When a neutral Nb vacancy (site 2 of 6) in Nb₁₄PtW [Cmmm] (32-atom cell, from the pure elements) is calculated with PET-OMAD-S (machine-learned potential), the formation energy is 2.64 eV. We ran DFT (r2SCAN) on a neutral Sn antisite on the As site (site 1 of 2) in AsSn₂Te [P-3m1] (36-atom cell, from the pure elements) and found that its formation energy is 0.37 eV.